Formula; Symmetry; System; Method; Maximum host-atom displacement [Å]
BaPd₂Cu₃; #191; neutral native Ba interstitial, cell size N_atoms = 36; r2SCAN; 1.019